Simulation summary

r²SCAN predicts that Pd4Zr2HfAs4 [Pm, monoclinic] has an E_f of -0.91 eV atom⁻¹.